Q: What does r²SCAN give for substitutional Ta on the Hf site (Ta$_{Hf}$) in HfSb$_2$ (hafnium diantimonide) (P4/nmm) (sublattice concentration 1/8)?
A: The electronic density of states near the Fermi level (within about 0.4 eV) is 0.326 states/eV per atom.

Task: estimate the r²SCAN result for the Mo-Pt-Cu compound MoPt$_5$Cu$_4$ (P4/mmm).
Answer: electronic density of states near the Fermi level (within about 0.4 eV) 0.782 states/eV per atom

Q: What does HSE give for a neutral Ti antisite on the Co site (Ti$_{Co}$) in Ti-Cr-Co compound Ti$_2$CrCo (P4/mmm) (32-atom simulation cell)?
A: The electronic density of states near the Fermi level (within about 0.4 eV) is 0.630 states/eV per atom.

Q: What does HSEsol+SOC give for ZrWGe (Pnma)?
A: The electronic density of states near the Fermi level (within about 0.4 eV) is 0.308 states/eV per atom.

Task: estimate the GGA-PBEsol result for a neutral Sc vacancy (V$_{Sc}$) in scandium oxide (Sc$_3$O) (P6$_3$22) (24-atom simulation cell).
Answer: electronic density of states near the Fermi level (within about 0.4 eV) 1.240 states/eV per atom

Q: What does r2SCAN+SOC give for substitutional Mo on the Ti site (Mo$_{Ti}$) in Ti-Ni-Zn-Al compound TiNi$_2$ZnAl$_4$ (I4/mmm) (sublattice concentration 1/4)?
A: The electronic density of states near the Fermi level (within about 0.4 eV) is 0.331 states/eV per atom.

Task: estimate the r²SCAN result for lanthanum manganese rhodium phosphide (La$_2$Mn$_3$RhP$_4$) (P-4m2).
Answer: electronic density of states near the Fermi level (within about 0.4 eV) 0.757 states/eV per atom

Task: estimate the vdW-DF-C09 result for Ti3CrCuTe8 (R3m).
Answer: electronic density of states near the Fermi level (within about 0.4 eV) 0.498 states/eV per atom, spin polarization near E$_F$ 10.58 % and largest local magnetic moment (spin contribution) 2.976 μB

Q: What does BLYP give for the Sc-Rh-Cu-Zn compound Sc$_4$Rh$_2$CuZn (R-3m)?
A: The electronic density of states near the Fermi level (within about 0.4 eV) is 0.664 states/eV per atom.

Task: estimate the HSE result for substitutional Gd on the In site (Gd$_{In}$) in Au-In compound AuIn$_2$ (Fm-3m) (sublattice concentration 1/16) (remark: doubtful).
Answer: electronic density of states near the Fermi level (within about 0.4 eV) 0.300 states/eV per atom

Q: What does r²SCAN give for a neutral Zr interstitial in ZrPd5As (P4/mmm) (28-atom cell)?
A: The electronic density of states near the Fermi level (within about 0.4 eV) is 0.461 states/eV per atom.

Task: estimate the r²SCAN result for Pd substituting for W (site 2 of 2) in TiW2NbO8 (Pmm2) (1 in 4) (remark: doubtful: the average over energy may be far from the value at the Fermi level itself, and can even change the other way).
Answer: electronic density of states near the Fermi level (within about 0.4 eV) 0.378 states/eV per atom

Q: What does HSE give for V substituting for Nb in NbSi (P213) (1 in 16)?
A: The electronic density of states near the Fermi level (within about 0.4 eV) is 0.333 states/eV per atom.

Task: estimate the rev-vdW-DF2 result for substitutional Fe on the Mn site (Fe$_{Mn}$) in Mn$_2$ZrCSi (Cmcm) (sublattice concentration 1/12).
Answer: electronic density of states near the Fermi level (within about 0.4 eV) 0.727 states/eV per atom, spin polarization near E$_F$ -6.11 %, net spin magnetic moment per cell 9.999 μB and largest local magnetic moment (spin contribution) 1.033 μB

Task: estimate the r²SCAN result for Sc8Si (I4/mmm).
Answer: electronic density of states near the Fermi level (within about 0.4 eV) 1.506 states/eV per atom

Q: What does r²SCAN give for a neutral Mg vacancy (V$_{Mg}$) in magnesium bismuth nitride (Mg$_6$Bi$_2$N) (Fm-3m) (36-atom simulation cell)?
A: The electronic density of states near the Fermi level (within about 0.4 eV) is 0.180 states/eV per atom.